Simulation summary

Calculations on Ba3IrO9Ru2 (R-3m, No. 166) with r²SCAN yield a Fermi-level DOS projected onto Ba 5d orbitals (per eV per Ba atom) of 0.024, a Fermi-level DOS projected onto Ru 4d orbitals (per eV per Ru atom) of 0.68, a Fermi-level DOS projected onto Ir 5d orbitals (per eV per Ir atom) of 0.42 and a Fermi-level DOS projected onto O 2p orbitals (per eV per O atom) of 0.11.

Calculations on BaFS2Sc (P4/mmm, No. 123) with r²SCAN shifted to the HSE06 gap yield a refractive index perpendicular to the c axis at 589 nm of 2.57 and a nc(589 nm) of 2.09.

Calculations on AlNa3Se3 (P21/c, No. 14) with r²SCAN+rVV10 shifted to the HSE06 gap yield an E_onset (direct absorption, α = 1/μm) of 3.78 eV, a theoretical offset of the absorption onset above the band gap of 0.29 eV, an E_onset (direct absorption, α = 10/μm) of 4.45 eV, an optical absorption coefficient for vertical transitions at a wavelength of 589 nm of 0.00 per μm and a theoretical maximum power conversion efficiency of a 0.5 μm thick solar cell from direct absorption of 0.3 %.

With r²SCAN, we obtain for CoIr (Pmmn, No. 59) a shear modulus μ of 133 GPa, a modulus of elasticity in tension of 343 GPa, a Poisson's ratio σ of 0.29, a density ρ of 16.3 g/cm^3, an inverse volume compressibility of 278 GPa and an elastic anisotropy (universal index) of 0.29.

Calculations on BiCl6Cs2Li (Fm-3m, No. 225) with r²SCAN+rVV10 yield an average volume of cesium atoms by Bader partitioning of 37.2 Å³, an average volume of lithium atoms by Bader partitioning of 3.7 Å³, an average volume of bismuth atoms by Bader partitioning of 19.4 Å³ and an average volume of chlorine atoms by Bader partitioning of 31.9 Å³.

With r²SCAN, we obtain for CaGa6La2 (P6/mmm, No. 191) a spectral reflectance R(λ) at 450 nm of 44 %, a spectral reflectance R(λ) at 550 nm of 43 %, a spectral reflectance R(λ) at 633 nm of 45 % and a spectral reflectance R(λ) at 650 nm of 46 %.

Calculations on BaCrF6Na (P312, No. 149) with r²SCAN with spin–orbit coupling yield a Cr orbital moment for magnetization along the c axis of -0.027 μ_B and an orbital magnetic moment of chromium with spins along [1 −1 0] of -0.027 μ_B.

With r²SCAN+rVV10, we obtain for In3Te (P4/mmm, No. 123) a theoretical band gap with SOC of 0.00 eV.

Calculations on Cs2EuF6Rb (P21/c, No. 14) with r²SCAN yield a density-of-states mass of conduction electrons of 24 m_e, a NC (300 K) of 3e+21 per cm³, an energy difference from the first conduction band to the next with the same spin of 0.00 eV, an energy distance to the bottom of the conduction band of opposite spin of 3.73 eV, a mdh* of 32 m_e and an effective density of states in the valence band at room temperature of 4.5e+21 per cm³.

Calculations on CaV2(PO4)2 (C2/c) with HSE06 yield a largest absolute integrated magnetization in any V atomic sphere of 2.25 μ_B.

Calculations on Nd4O7S3Si2 (I41/amd, No. 141) with r²SCAN yield a nearest-neighbour Si–O distance of 1.63 Å, a nearest-neighbour Nd–O distance of 2.39 Å and a nearest-neighbour Nd–S distance of 2.86 Å.

With r²SCAN+U, we obtain for Mn6O11F (Amm2) a net magnetic moment μ of 0.72 μB per atom.